Computed values

AgCuSc$_2$ in P4/mmm, no. 123 by r2SCAN → volume 18.4 Å³ per atom